Calculated properties

formula, system, method, remark, log10 of the reaction probability per collision (250 °C)
bare TiN(100), "reaction Mo(CO)6 → Mo(CO)5* + CO* at a full inhibitor layer of pivalic acid (bound by tBuCOOH → C5H9O2* + ½ H2; 3.9 per nm²), less one molecule per cell,, 1.78 nm² cell, gas at 10 Pa", transition-state theory on r2SCAN+rVV10, not checked against measurements; with estimated vibrations, -27.4
"amorphous MoO3 with 4.1 OH per nm² (a model of molybdenum's native oxide), carrying the product of Ru(chd)(CO)3 → Ru(chd)(CO)2* + CO", "reaction Ru(chd)(CO)2* + H2 → Ru(chd)(CO)2(H2) (which leaves the surface), 10 Pa gas pressure, 1.46 nm² cell", transition-state theory on optB88-vdW//r2SCAN+rVV10, not checked against measurements; a spin crossing wasn't calculated; no saddle was found; one patch of a glass that a learned potential made; the barrier from the intact adsorbed state is unknown; the precursor's own reaction is doubtful, -11.9